Calculated properties

[r2SCAN ΔSCF on r2SCAN+rVV10 geometries] hydroxylated monoclinic HfO2(001), with 7.6 bridging OH per nm², F atom (bonded to 2 Hf of the surface) of reacted MoF6 (split into F5MoO (with O from the slab, on Hf) and F (on Hf)), coverage 0.95 per nm² (remark: not checked against measurements; other products may be lower): core-level F 1s binding-energy shift (relative to F bonded to Mo in gaseous MoF6) = -2.54 eV, initial-state part of the F 1s shift (relative to F bonded to Mo in gaseous MoF6) = -1.62 eV, final-state (screening) part of the F 1s shift (relative to F bonded to Mo in gaseous MoF6) = -0.92 eV